First-principles data

HSE06 predicts that La on Al's site in ScAl7N8 (space group Cm) (an ordered alloy, on the 2a site with 4 N neighbours at a mean 1.91 Å) has a zero phonon line (electron capture at charge +1) of 4.83 eV, a relaxation energy (electron capture at charge +1) of 0.71 eV, a mean phonon energy (electron capture at charge +1) of 70 meV, a lower bound on the Huang Rhys factor (electron capture at charge +1) of 10.1, a classical barrier to nonradiative capture (electron capture at charge +1) of 5.92 eV and an emission peak if radiative (electron capture at charge +1) of 4.11 eV.
DD-RSH-CAM predicts that interstitial N in In4AsP3 (space group P-43m) (an ordered alloy) (remark: a lower state may be missing; this method missed its lab check on levels) has a zero phonon line (electron capture at charge +1) of 0.77 eV, a relaxation energy (electron capture at charge +1) of 0.29 eV, a mean phonon energy (electron capture at charge +1) of 28 meV, a lower bound on the Huang Rhys factor (electron capture at charge +1) of 10.4, a classical barrier to nonradiative capture (electron capture at charge +1) of 0.20 eV and an emission peak if radiative (electron capture at charge +1) of 0.48 eV.
r2SCAN with HSE06 band edges gives lithium on the silicon site in ordered Ge0.25Si0.75 (space group P-4m2) (an ordered alloy, on the 2g site with 2 Si + 2 Ge neighbours at a mean 2.38 Å) (remark: a charge may not be stable; this method missed its lab check on levels) a zero phonon line (hole capture at charge -1) of 0.67 eV, a relaxation energy (hole capture at charge -1) of 0.16 eV, a mean phonon energy (hole capture at charge -1) of 27 meV, a lower bound on the Huang Rhys factor (hole capture at charge -1) of 5.8, a classical barrier to nonradiative capture (hole capture at charge -1) of 0.43 eV and an emission width at 300 K (hole capture at charge -1) of 0.22 eV.
r2SCAN with HSE06 band edges gives iron on the aluminum site in magnesium aluminium oxide spinel (space group Fd-3m) (remark: this method missed its lab check on levels) a zero phonon line (hole capture at charge -1) of 4.62 eV, a relaxation energy (hole capture at charge -1) of 1.10 eV, a mean phonon energy (hole capture at charge -1) of 76 meV, a lower bound on the Huang Rhys factor (hole capture at charge -1) of 14.5, a classical barrier to nonradiative capture (hole capture at charge -1) of 2.81 eV and an emission width at 300 K (hole capture at charge -1) of 0.72 eV.
HSE06 predicts that rhenium on the indium site in bixbyite diindium trioxide (on the 24d site with 6 O neighbours at a mean 2.19 Å) (remark: a lower state may be missing) has a zero phonon line (hole capture at charge +2) of 1.56 eV, a relaxation energy (hole capture at charge +2) of 1.10 eV, a mean phonon energy (hole capture at charge +2) of 67 meV, a lower bound on the Huang Rhys factor (hole capture at charge +2) of 16.3 and a classical barrier to nonradiative capture (hole capture at charge +2) of 0.05 eV.
r2SCAN with HSE06 band edges gives gold at an interstitial site in ferroelectric orthorhombic hafnium(IV) oxide (remark: a lower state may be missing; the carriers may be the host's own) a zero phonon line (electron capture at charge 0) of 3.06 eV, a relaxation energy (electron capture at charge 0) of 1.09 eV, a mean phonon energy (electron capture at charge 0) of 59 meV, a classical barrier to nonradiative capture (electron capture at charge 0) of 0.89 eV and an emission width at 300 K (electron capture at charge 0) of 0.66 eV.
DD-RSH-CAM gives chromium on the aluminum site in alpha-aluminum(III) oxide (remark: this method missed its lab check on levels) a zero phonon line (hole capture at charge -1) of 6.90 eV, a relaxation energy (hole capture at charge -1) of 1.71 eV, a mean phonon energy (hole capture at charge -1) of 80 meV, a lower bound on the Huang Rhys factor (hole capture at charge -1) of 21.3, a classical barrier to nonradiative capture (hole capture at charge -1) of 3.95 eV and an emission peak if radiative (hole capture at charge -1) of 5.20 eV.
HSE06 predicts that platinum on the carbon site in 4H-carborundum (on the 2a site with 4 Si neighbours at a mean 1.89 Å) (remark: a charge may not be stable) has a zero phonon line (hole capture at charge +1) of 2.04 eV, a relaxation energy (hole capture at charge +1) of 0.47 eV, a mean phonon energy (hole capture at charge +1) of 57 meV, a classical barrier to nonradiative capture (hole capture at charge +1) of 1.28 eV, an emission peak if radiative (hole capture at charge +1) of 1.56 eV and an emission width at 300 K (hole capture at charge +1) of 0.43 eV.
r2SCAN with HSE06 band edges gives ruthenium at an interstitial site in LiNbO3-type lithium metatantalate (remark: a lower state may be missing) a zero phonon line (hole capture at charge +2) of 2.74 eV, a relaxation energy (hole capture at charge +2) of 0.90 eV, a mean phonon energy (hole capture at charge +2) of 63 meV, a lower bound on the Huang Rhys factor (hole capture at charge +2) of 14.3, a classical barrier to nonradiative capture (hole capture at charge +2) of 0.93 eV and an emission width at 300 K (hole capture at charge +2) of 0.61 eV.
r2SCAN with HSE06 band edges predicts that chromium on the barium site in tetragonal barium metatitanate (space group P4mm) (remark: the perfect host is probably unstable at 0 K; this method missed its lab check on levels) has a zero phonon line (electron capture at charge +2) of 2.02 eV, a relaxation energy (electron capture at charge +2) of 1.09 eV, a mean phonon energy (electron capture at charge +2) of 74 meV, a lower bound on the Huang Rhys factor (electron capture at charge +2) of 14.7, a classical barrier to nonradiative capture (electron capture at charge +2) of 0.20 eV and an emission width at 300 K (electron capture at charge +2) of 0.71 eV.
DD-RSH-CAM gives tantalum on the hafnium site in ordered Hf0.5Zr0.5O2 (space group Cmmm) (remark: this method missed its lab check on levels) a zero phonon line (hole capture at charge 0) of 5.20 eV, a relaxation energy (hole capture at charge 0) of 1.18 eV, a mean phonon energy (hole capture at charge 0) of 81 meV, a lower bound on the Huang Rhys factor (hole capture at charge 0) of 14.6, a classical barrier to nonradiative capture (hole capture at charge 0) of 3.42 eV and an emission peak if radiative (hole capture at charge 0) of 4.02 eV.
r2SCAN with HSE06 band edges predicts that phosphorus on the carbon site in tetraboron carbide (B4C) (space group Cm) (on the 2a site with 6 B neighbours at a mean 1.74 Å) (remark: this method missed its lab check on levels) has a zero phonon line (hole capture at charge -1) of 2.90 eV, a relaxation energy (hole capture at charge -1) of 0.76 eV, a mean phonon energy (hole capture at charge -1) of 68 meV, a lower bound on the Huang Rhys factor (hole capture at charge -1) of 11.2, a classical barrier to nonradiative capture (hole capture at charge -1) of 1.51 eV and an emission width at 300 K (hole capture at charge -1) of 0.57 eV.
DD-RSH-CAM gives palladium on the silicon site in alpha-quartz silicon(IV) oxide a zero phonon line (hole capture at charge -2) of 6.77 eV, a relaxation energy (hole capture at charge -2) of 1.47 eV, a mean phonon energy (hole capture at charge -2) of 90 meV, a lower bound on the Huang Rhys factor (hole capture at charge -2) of 16.3, a classical barrier to nonradiative capture (hole capture at charge -2) of 4.77 eV and an emission peak if radiative (hole capture at charge -2) of 5.30 eV.
r2SCAN+rVV10 with HSE06 band edges predicts that tantalum at an interstitial site in gamma-indium(II) selenide (remark: a lower state may be missing; a charge may not be stable) has a zero phonon line (hole capture at charge +1) of 0.87 eV, a relaxation energy (hole capture at charge +1) of 0.68 eV, a mean phonon energy (hole capture at charge +1) of 10 meV, a lower bound on the Huang Rhys factor (hole capture at charge +1) of 66.4 and a classical barrier to nonradiative capture (hole capture at charge +1) of 0.01 eV.
DD-RSH-CAM gives interstitial Zn in ceria (CeO2) (space group Fm-3m) (remark: a lower state may be missing; this method missed its lab check on levels) a zero phonon line (hole capture at charge +1) of 3.51 eV, a relaxation energy (hole capture at charge +1) of 1.05 eV, a mean phonon energy (hole capture at charge +1) of 66 meV, a lower bound on the Huang Rhys factor (hole capture at charge +1) of 15.8, a classical barrier to nonradiative capture (hole capture at charge +1) of 1.45 eV and an emission peak if radiative (hole capture at charge +1) of 2.47 eV.
r2SCAN with HSE06 band edges gives carbon on the beryllium site in wurtzite beryllium monoxide a zero phonon line (hole capture at charge 0) of 5.00 eV, a relaxation energy (hole capture at charge 0) of 2.79 eV, a mean phonon energy (hole capture at charge 0) of 98 meV, a lower bound on the Huang Rhys factor (hole capture at charge 0) of 28.4, a classical barrier to nonradiative capture (hole capture at charge 0) of 0.44 eV and an emission width at 300 K (hole capture at charge 0) of 1.26 eV.
DD-RSH-CAM gives Si on As's site in zinc-blende AlAs (space group F-43m) (remark: this method missed its lab check on levels) a zero phonon line (electron capture at charge 0) of 1.44 eV, a relaxation energy (electron capture at charge 0) of 0.28 eV, a mean phonon energy (electron capture at charge 0) of 43 meV, a lower bound on the Huang Rhys factor (electron capture at charge 0) of 6.6, a classical barrier to nonradiative capture (electron capture at charge 0) of 1.21 eV and an emission peak if radiative (electron capture at charge 0) of 1.16 eV.
HSE06 predicts that silicon on the oxygen site in bixbyite yttrium sesquioxide has a zero phonon line (hole capture at charge +3) of 3.32 eV, a relaxation energy (hole capture at charge +3) of 0.95 eV, a mean phonon energy (hole capture at charge +3) of 54 meV, a lower bound on the Huang Rhys factor (hole capture at charge +3) of 17.5, a classical barrier to nonradiative capture (hole capture at charge +3) of 1.49 eV and an emission peak if radiative (hole capture at charge +3) of 2.38 eV.
DD-RSH-CAM predicts that vanadium (V, which isn't a vacancy) on Si's site in Si2ON2 (space group Cmc21) (remark: this method missed its lab check on levels) has a zero phonon line (electron capture at charge 0) of 4.48 eV, a relaxation energy (electron capture at charge 0) of 1.07 eV, a mean phonon energy (electron capture at charge 0) of 119 meV, a lower bound on the Huang Rhys factor (electron capture at charge 0) of 9.0, a classical barrier to nonradiative capture (electron capture at charge 0) of 2.71 eV and an emission peak if radiative (electron capture at charge 0) of 3.41 eV.
DD-RSH-CAM gives interstitial N in diamond cubic Si (space group Fd-3m) (remark: a lower state may be missing; this method missed its lab check on levels) a zero phonon line (electron capture at charge +1) of 0.60 eV.
DD-RSH-CAM gives tin on the phosphorus site in cubic boron monophosphide (remark: this method missed its lab check on levels) a zero phonon line (electron capture at charge 0) of 1.41 eV.
HSE06 gives Sr on Ge's site in zinc-blende GeSi (space group F-43m) (remark: not converged with the cell's size) a zero phonon line (electron capture at charge 0) of 0.66 eV, a relaxation energy (electron capture at charge 0) of 0.16 eV, a mean phonon energy (electron capture at charge 0) of 25 meV, a lower bound on the Huang Rhys factor (electron capture at charge 0) of 6.5, a classical barrier to nonradiative capture (electron capture at charge 0) of 0.38 eV and an emission peak if radiative (electron capture at charge 0) of 0.49 eV.
HSE06 gives Mg on Al's site in α-AlF3 (space group R-3c) (remark: a lower state may be missing; not checked against measurements) a zero phonon line (electron capture at charge 0) of 9.31 eV, a relaxation energy (electron capture at charge 0) of 2.95 eV, a mean phonon energy (electron capture at charge 0) of 62 meV, a lower bound on the Huang Rhys factor (electron capture at charge 0) of 47.3, a classical barrier to nonradiative capture (electron capture at charge 0) of 3.42 eV and an emission peak if radiative (electron capture at charge 0) of 6.36 eV.
r2SCAN with HSE06 band edges + a polaron self-interaction correction predicts that La on B's site in Al7BN8 (space group Cm) (an ordered alloy) (remark: the carriers may be the host's own) has a zero phonon line (electron capture at charge +1) of 4.59 eV, a relaxation energy (electron capture at charge +1) of 0.66 eV, a mean phonon energy (electron capture at charge +1) of 83 meV, a lower bound on the Huang Rhys factor (electron capture at charge +1) of 7.9, a classical barrier to nonradiative capture (electron capture at charge +1) of 5.87 eV and an emission width at 300 K (electron capture at charge +1) of 0.57 eV.